Calculated properties

With LDA, we obtain for CuRuFeAl (F-43m, #216) a density of states within about 0.2 eV of the Fermi level of 0.878 states/eV per atom, a mean Fermi velocity of 2.804 10⁵ m/s, a spin polarisation near the Fermi level of -36.93 % and a largest spin moment on one atom of 2.077 μB.

With PBEsol, we obtain for VWMoMn (P42/mmc, #131) (-0.5% uniaxial strain parallel to [001]) a density of states within about 0.2 eV of the Fermi level of 0.478 states/eV per atom, an energy relative to the unstrained cell of 0.484 meV/atom and a uniaxial stress, positive in tension of -2.177 GPa.

With LDA, we obtain for TaIrCo4 (F-43m, #216) a density of states within about 0.2 eV of the Fermi level of 1.765 states/eV per atom, a spin polarisation near the Fermi level of -48.80 % and a largest spin moment on one atom of 0.839 μB.

Calculations on WReS2Se2 (P3m1) with rev-vdW-DF2 yield a density of states within about 0.2 eV of the Fermi level of 0.529 states/eV per atom.

With optB88-vdW, we obtain for Ti2MnIr2PdAl2 (P-4m2, #115) ((001) plane strained biaxially by +0.8%) a density of states within about 0.2 eV of the Fermi level of 0.346 states/eV per atom.

With HSE06, we obtain for TiCu3Al (Cmcm, #63) a density of states within about 0.2 eV of the Fermi level of 0.325 states/eV per atom.

With rev-vdW-DF2, we obtain for Ti3Cu2Ga3 (P-62m, #189) a density of states within about 0.2 eV of the Fermi level of 0.797 states/eV per atom.

With r²SCAN-L, we obtain for kotulskite (PdTe) (P63/mmc) a density of states within about 0.2 eV of the Fermi level of 0.555 states/eV per atom and a mean Fermi velocity of 5.352 10⁵ m/s.

With r²SCAN, we obtain for B2 LaAs a density of states within about 0.2 eV of the Fermi level of 0.292 states/eV per atom and a mean Fermi velocity of 4.122 10⁵ m/s.

Calculations on Zr2MoGe2 (P4/mbm, #127) (lattice parameters set to Ti2MoGe2 values) with r²SCAN yield a density of states within about 0.2 eV of the Fermi level of 0.256 states/eV per atom, a shear modulus (Hill average) of 149.0 GPa, a Young's modulus (Hill average) of 378.7 GPa, an elastic constant C11 of 445.9 GPa, an elastic constant C12 of 201.5 GPa and an elastic constant C13 of 197.7 GPa.

Calculations on Ru2NiSnSi2 (P4/mmm) with rMS-RPBEl yield a density of states within about 0.2 eV of the Fermi level of 0.377 states/eV per atom.

With WC, we obtain for Ir2PtNi (I-4m2, #119) (remark: doubtful: the average over energy may be far from the value at the Fermi level itself, and can even change the other way) a density of states within about 0.2 eV of the Fermi level of 1.173 states/eV per atom.

Calculations on Fe2Te (Cmcm, #63) (lattice parameters set to Ni2Te values) with rVV10 (remark: doubtful) yield a density of states within about 0.2 eV of the Fermi level of 0.682 states/eV per atom, a spin polarisation near the Fermi level of 0.18 % and a largest spin moment on one atom of 0.951 μB.

Calculations on ZrTiSi (P4/nmm, #129) with mBEEF yield a density of states within about 0.2 eV of the Fermi level of 0.749 states/eV per atom.

Calculations on Ti2Mo5 (R-3m, #166) with LAK yield a density of states within about 0.2 eV of the Fermi level of 0.751 states/eV per atom.

Calculations on RuBi2 (C2/m, #12) with r²SCAN yield a density of states within about 0.2 eV of the Fermi level of 0.586 states/eV per atom, a shear modulus (Hill average) of 14.43 GPa, a Young's modulus (Hill average) of 38.67 GPa, a Poisson's ratio (Hill average) of 0.340, a longitudinal speed of sound in a polycrystal of 2.322 km/s and a transverse speed of sound in a polycrystal of 1.144 km/s.

With r²SCAN, we obtain for Ti3Cu2In3 (P-62m) (+1.6% biaxial strain in the (0001) plane) a density of states within about 0.2 eV of the Fermi level of 0.620 states/eV per atom, a spin polarisation near the Fermi level of -57.56 % and a largest spin moment on one atom of 0.274 μB.

Calculations on Mo3RhPt2 (P3m1, #156) with PBEsol yield a density of states within about 0.2 eV of the Fermi level of 0.985 states/eV per atom.

Calculations on ordered FeS0.25Te0.75 (P4mm, #99) (+4.5% biaxial strain in (001), no Poisson relaxation) with MGGAC yield a density of states within about 0.2 eV of the Fermi level of 0.865 states/eV per atom, a spin polarisation near the Fermi level of -32.37 % and a largest spin moment on one atom of 2.999 μB.

Calculations on CuSiS2Se (C2/m, #12) with OFR2 yield a density of states within about 0.2 eV of the Fermi level of 0.601 states/eV per atom.

With PBEsol, we obtain for Ti2V2CN3 (Cmmm, #65) (+2.4% uniaxial strain parallel to [001]) a density of states within about 0.2 eV of the Fermi level of 0.510 states/eV per atom, an energy relative to the unstrained cell of 6.941 meV/atom and a uniaxial stress, positive in tension of 10.92 GPa.

With vdW-DF-cx, we obtain for BaCuSn2 (Cmcm, #63) a density of states within about 0.2 eV of the Fermi level of 0.430 states/eV per atom.

Calculations on Y2Co2CIn2 (C2/m, #12) (at 10 GPa) with LDA yield a density of states within about 0.2 eV of the Fermi level of 0.619 states/eV per atom.

With r²SCAN-L, we obtain for ordered ZrCuGe0.5Si0.5Sb (P-4m2, #115) a density of states within about 0.2 eV of the Fermi level of 0.205 states/eV per atom.